mTASK predicts that an antimony substitutional on bismuth in rhombohedral bismuth selenide (No. 166) (1 of 14 replaced) has a calculated width of the largest electronic gap close to E_F of 1.265 eV and a calculated occupied-unoccupied gap of 1.265 eV. In the lab, undoped Bi2Se3 (R-3m) shows a band gap of 0.3 eV (298 K).
r2SCAN gives Zr4CN3 (11-20) (No. 164) (8.0 Å thick film) a mean distance to the closest neighbouring atom of 2.180 Å, a height difference between the highest and lowest nuclei in the film of 6.396 Å and a closest atom–atom distance of 2.082 Å.
r2SCAN predicts that a (110) film of RhZn (about 10 Å thick) has a density of states within about 0.2 eV of the Fermi energy of 0.730 states/eV per atom.
HSE06 predicts that Heusler AlPd2Sc (1 1 0) (8.9 Å thick film) (remark: doubtful) has a density of states within about 0.2 eV of the Fermi energy of 0.423 states/eV per atom.
r2SCAN predicts that HfRh4Ga3 intermetallic (No. 123) has a density of states within about 0.4 eV of the Fermi energy of 0.345 states/eV per atom.
PBEsol predicts that GaSc2N3 (gallium scandium nitride) (No. 44) (remark: doubtful: it relaxed to a cell whose proportions differ from the given one's by over 8%) has a V/N of 13.3 Å³/atom.
r2SCAN predicts that Hf2AlN (R-3m) has an a-axis lattice constant of 3.177 Å and a c-axis lattice parameter of 21.55 Å.
r2SCAN gives the (100) surface of MnFe2Ni3 (C2/m) (11.1 Å film) a mean distance to the closest neighbouring atom of 2.412 Å, a height difference between the highest and lowest nuclei in the film of 10.05 Å and a closest atom–atom distance of 2.300 Å.